First-principles data

Calculations on an O atom (bonded to 1 In, 1 Ga and 1 Zn; 3.83 Å from the defect) at interstitial H (charge -1; as a hydroxyl; nearest metals Ga at 2.3 Å, Ga at 2.4 Å, Ga at 3.0 Å, Ga at 3.0 Å and Ga at 3.1 Å) in a-InGaZnO₄ (low density, 5.53 g/cc) with r²SCAN (remark: not checked against measurements; a learned potential made the glass; metals trap two of the electrons, and in HSE06 such forms are almost never as stable as charge +1; includes a lasting rearrangement of the glass; without the cell's charged background, about 0.2 eV higher per unit of positive charge; with the core hole its sign may differ) yield an O 1s binding energy shift in the initial-state approximation, relative to the O mean in the pristine film of 0.13 eV and an O 1s binding energy shift without final-state effects, relative to the same atom in the absence of the defect of 0.36 eV.